With hybrid DFT (HSE06), we obtain for P incorporated on the Si sublattice neighboring Sn incorporated on the Si sublattice (P_{Si}–Sn_{Si}) in α-quartz silicon dioxide (space group P3₂21, trigonal) (charge 0, spin 1/2, about C1 symmetry, nucleus: O with 2 Si at 1.61 to 1.62 Å, 3.33 Å from the atom with the most spin) an isotropic part of the ¹⁷O hyperfine tensor of -17.8 MHz, an axial component of the ¹⁷O hyperfine tensor, (A∥ − A_iso)/2 of -1.94 MHz, an eQV_zz/h at the ¹⁷O nucleus of -5.44 MHz, a η_EFG of 0.25, a N↑ − N↓ in the atom's Voronoi cell of 0.035 electrons and a net s-electron spin within the atom's projector augmented-wave sphere of 0.002 electrons.
Calculations on Ru incorporated on the Zn sublattice (Ru_{Zn}) in wurtzite zinc(II) oxide (space group P6₃mc, hexagonal) (charge 0, spin 2, about Cs symmetry, nucleus: O with 3 Zn at 1.95 to 1.98 Å and 1 Ru at 2.08 Å, 2.08 Å from the atom with the most spin, mean of 2 alike) with hybrid DFT (HSE06) yield an isotropic part of the ¹⁷O hyperfine tensor of -12.7 MHz, an axial component of the ¹⁷O hyperfine tensor, (A∥ − A_iso)/2 of -1.05 MHz, an eQV_zz/h at the ¹⁷O nucleus of 0.73 MHz, a η_EFG of 0.49, a N↑ − N↓ in the atom's Voronoi cell of 0.177 electrons and a net s-electron spin within the atom's projector augmented-wave sphere of 0.006 electrons.
With r²SCAN on HSE06 geometries, we obtain for W on Ti's site in rutile TiO2 (space group P42/mnm) (charge 0, spin 1, about Cs symmetry, nucleus: O with 2 Ti at 1.96 to 2.02 Å and 1 W at 1.98 Å, 3.47 Å from the atom with the most spin, mean of 2 alike) (remark: in a test radical the isotropic part was over 25% off the all-electron value) an isotropic part of the ¹⁷O hyperfine tensor of -1.37 MHz and an axial component of the ¹⁷O hyperfine tensor, (A∥ − A_iso)/2 of -2.72 MHz.
With hybrid DFT (HSE06), we obtain for Ga on Zr's site next to Ta on Zr's site in monoclinic ZrO2 (space group P21/c) (charge +1, spin 1/2, about C1 symmetry, nucleus: O with 3 Zr at 2.04 to 2.19 Å, 2.74 Å from the atom with the most spin) (remark: a lower, rearranged state exists) an isotropic part of the ¹⁷O hyperfine tensor of -9.90 MHz, an axial component of the ¹⁷O hyperfine tensor, (A∥ − A_iso)/2 of -8.37 MHz, a N↑ − N↓ in the atom's Voronoi cell of 0.047 electrons, a net s-electron spin within the atom's projector augmented-wave sphere of 0.002 electrons and a local p-channel spin population (PAW-sphere projection) of 0.043 electrons.
Calculations on Au incorporated on the Al sublattice (Au_{Al}) in sapphire (aluminum oxide) (charge -1, spin 1/2, about C1 symmetry, nucleus: O with 3 Al at 1.81 to 1.93 Å and 1 Au at 2.05 Å, 2.05 Å from the atom with the most spin) with PBEsol on HSE06 geometries yield an isotropic part of the ¹⁷O hyperfine tensor of -34.5 MHz, an axial component of the ¹⁷O hyperfine tensor, (A∥ − A_iso)/2 of -19.2 MHz and a N↑ − N↓ in the atom's Voronoi cell of 0.113 electrons.
Calculations on Sc incorporated on the Hf sublattice neighboring a vacancy on the O sublattice (Sc_{Hf}–V_{O}) in ordered Hf₀.₅Zr₀.₅O₂ (space group Pc, monoclinic) (polar orthorhombic phase, Hf and Zr in alternate (001) planes, charge 0, spin 1/2, on the O site with 2 Hf and 1 Zr at a mean 2.11 Å, about C1 symmetry, nucleus: O with 1 Hf at 2.03 Å, 1 Zr at 2.13 Å and 1 Sc at 2.14 Å, 3.15 Å from the atom with the most spin) with r²SCAN on HSE06 geometries (remark: in a test radical the isotropic part was over 25% off the all-electron value) yield an isotropic part of the ¹⁷O hyperfine tensor of -13.2 MHz and an axial component of the ¹⁷O hyperfine tensor, (A∥ − A_iso)/2 of -3.14 MHz.
With hybrid DFT (HSE06), we obtain for Mn incorporated on the Sn sublattice (Mn_{Sn}) in rutile stannic oxide (space group P4₂/mnm, tetragonal) (charge 0, spin 3/2, about D2h symmetry, nucleus: O with 3 Sn at 2.05 to 2.07 Å, 3.8 Å from the atom with the most spin, mean of 4 alike) an isotropic part of the ¹⁷O hyperfine tensor of -1.24 MHz, an axial component of the ¹⁷O hyperfine tensor, (A∥ − A_iso)/2 of -0.29 MHz, an eQV_zz/h at the ¹⁷O nucleus of 6.57 MHz, a η_EFG of 0.14, a N↑ − N↓ in the atom's Voronoi cell of 0.004 electrons and a local p-channel spin population (PAW-sphere projection) of 0.003 electrons.
With hybrid DFT (HSE06), we obtain for Al on Ge's site in α-quartz GeO2 (space group P3121) (charge 0, spin 1/2, about C1 symmetry, nucleus: O with 1 Al at 1.72 Å and 1 Ge at 1.72 Å, 2.68 Å from the atom with the most spin) (remark: HSE06, which gave the structure, may spread the hole too far) an isotropic part of the ¹⁷O hyperfine tensor of -15.4 MHz, an axial component of the ¹⁷O hyperfine tensor, (A∥ − A_iso)/2 of -20.8 MHz, an eQV_zz/h at the ¹⁷O nucleus of -5.48 MHz, a η_EFG of 0.34, a N↑ − N↓ in the atom's Voronoi cell of 0.123 electrons and a net s-electron spin within the atom's projector augmented-wave sphere of 0.003 electrons.
With hybrid DFT (HSE06), we obtain for Zr incorporated on the Ga sublattice neighboring an O self-interstitial (Zr_{Ga}–Oᵢ) in monoclinic gallium(III) oxide (charge 0, spin 1/2, on the Ga site with 6 O at a mean 2.00 Å, about C1 symmetry, nucleus: O with 3 Ga at 1.81 to 1.97 Å, 4.41 Å from the atom with the most spin) (remark: this charge is never the stable one) an isotropic part of the ¹⁷O hyperfine tensor of -13.5 MHz, an axial component of the ¹⁷O hyperfine tensor, (A∥ − A_iso)/2 of -4.31 MHz, an eQV_zz/h at the ¹⁷O nucleus of 6.53 MHz, a η_EFG of 0.19, a N↑ − N↓ in the atom's Voronoi cell of 0.023 electrons and a net s-electron spin within the atom's projector augmented-wave sphere of 0.002 electrons.
With PBEsol on HSE06 geometries, we obtain for interstitial Ag in monoclinic HfO2 (space group P21/c) (charge 0, spin 1/2, about C1 symmetry, nucleus: O with 3 Hf at 2.15 to 2.16 Å and 1 Ag at 2.18 Å, 2.18 Å from the atom with the most spin) (remark: this charge is never the stable one) an isotropic part of the ¹⁷O hyperfine tensor of -23.6 MHz, an axial component of the ¹⁷O hyperfine tensor, (A∥ − A_iso)/2 of -12.6 MHz and a N↑ − N↓ in the atom's Voronoi cell of 0.080 electrons.
Calculations on La incorporated on the Hf sublattice neighboring a vacancy on the O sublattice (La_{Hf}–V_{O}) in zircon-type hafnium orthosilicate (charge 0, spin 1/2, about Cs symmetry, nucleus: O with 1 Si at 1.62 Å and 2 Hf at 2.13 to 2.29 Å, 1.62 Å from the atom with the most spin, mean of 2 alike) with hybrid DFT (HSE06) (remark: this charge is never the stable one) yield an isotropic part of the ¹⁷O hyperfine tensor of -32.7 MHz, an axial component of the ¹⁷O hyperfine tensor, (A∥ − A_iso)/2 of -10.1 MHz, an eQV_zz/h at the ¹⁷O nucleus of -3.04 MHz, a η_EFG of 0.71, a N↑ − N↓ in the atom's Voronoi cell of 0.059 electrons and a net s-electron spin within the atom's projector augmented-wave sphere of 0.004 electrons.
Calculations on Ni on Y's site in cubic Y2O3 (space group Ia-3) (charge 0, spin 1/2, on the Y site with 6 O at a mean 2.28 Å, about Ci symmetry, nucleus: O with 1 Ni at 2.00 Å and 3 Y at 2.32 to 2.37 Å, 2.0 Å from the atom with the most spin, mean of 2 alike) with hybrid DFT (HSE06) yield an isotropic part of the ¹⁷O hyperfine tensor of -2.70 MHz, an axial component of the ¹⁷O hyperfine tensor, (A∥ − A_iso)/2 of 8.69 MHz, an eQV_zz/h at the ¹⁷O nucleus of -6.10 MHz, a η_EFG of 0.10, a N↑ − N↓ in the atom's Voronoi cell of -0.064 electrons and a local p-channel spin population (PAW-sphere projection) of -0.055 electrons.